At the r²SCAN+rVV10 level, tungsten (110)/lithium fluoride (110) shows a spacing of 2.24 Å. At the r²SCAN+rVV10 level, yttrium (0001)/gallium phosphate (01−12) shows a spacing of 0.86 Å. According to r²SCAN+rVV10, tungsten (110)/magnesium aluminate (001) has a spacing of 2.37 Å. According to r²SCAN+rVV10, rhodium (111)/TiO2-terminated strontium titanate (001) has a spacing of 2.10 Å. At the r²SCAN+rVV10 level, rhodium (001)/TaN-terminated ditantalum nitride (11−21) shows a spacing of 1.91 Å. According to r²SCAN+rVV10, NiAl(110) on La2SiO5(−101) (X1 oxyorthosilicate structure) has a spacing of 1.97 Å. According to r²SCAN+rVV10, Ni(111) on ZnF2(100) (rutile structure) has a spacing of 1.98 Å. According to r²SCAN+rVV10, zinc (0001)/zinc aluminate (001) has a spacing of 2.72 Å. At the r²SCAN+rVV10 level, Ta(110) on PdCoO2(01−12) (delafossite structure) shows a spacing of 1.50 Å. At the r²SCAN+rVV10 level, ruthenium aluminide (110)/calcium tungstate (001) shows a spacing of 1.74 Å. At the r²SCAN+rVV10 level, In(101) on TiO2(110) (brookite structure) shows a spacing of 2.20 Å. According to r²SCAN+rVV10, palladium (111)/hafnium silicate (100) has a spacing of 1.94 Å. According to r²SCAN+rVV10, rhodium (111)/baddeleyite-type zirconia (−111) has a spacing of 1.59 Å. At the r²SCAN+rVV10 level, zinc (0001)/polar orthorhombic hafnia-type hafnium oxide (110) shows a spacing of 2.33 Å. At the r²SCAN+rVV10 level, Hf(0001) on MoN(10−11) (δ-MoN structure) shows a spacing of 1.58 Å. According to r²SCAN+rVV10, palladium (001)/calcium carbonate (10−14) has a spacing of 2.06 Å. At the r²SCAN+rVV10 level, ruthenium (0001)/C49-type titanium disilicide (111) shows a spacing of 1.66 Å. At the r²SCAN+rVV10 level, platinum (001)/BaO-terminated barium titanate (001) (remark: the interface didn't stay intact) shows a spacing of 2.32 Å. According to r²SCAN+rVV10, zinc (0001)/hafnium silicate (100) has a spacing of 2.45 Å. According to r²SCAN+rVV10, strontium (111)/titanium carbide (110) has a spacing of 2.10 Å. At the r²SCAN+rVV10 level, copper (111)/Al2SiO5 (001) shows a spacing of 1.90 Å. At the r²SCAN+rVV10 level, scandium trialuminide (111)/lithium chloride (001) shows a spacing of 2.87 Å. According to r²SCAN+rVV10, rhodium (001)/yttrium fluoride (010) has a spacing of 2.29 Å. According to r²SCAN+rVV10, palladium (111)/sodium tantalate (001) has a spacing of 1.97 Å. At the r²SCAN+rVV10 level, magnesium (0001)/B-terminated aluminum diboride (10−14) shows a spacing of 1.45 Å. At the r²SCAN+rVV10 level, rhodium (111)/N-terminated ditantalum nitride (−12−11) shows a spacing of 1.46 Å. At the r²SCAN+rVV10 level, platinum (111)/aluminum fluoride (10−10) shows a spacing of 2.73 Å. According to r²SCAN+rVV10, cobalt (0001)/aluminum fluoride (11−20) has a spacing of 2.56 Å. At the r²SCAN+rVV10 level, Rh(111) on SnO2(110) (rutile structure) shows a spacing of 1.68 Å. According to r²SCAN+rVV10, Rh(001) on HfO2(100) (polar orthorhombic hafnia structure) has a spacing of 1.56 Å. According to r²SCAN+rVV10, titanium (0001)/titanium nitride (110) has a spacing of 1.85 Å. According to r²SCAN+rVV10, lead (111)/gallium nitride (10−10) has a spacing of 2.40 Å.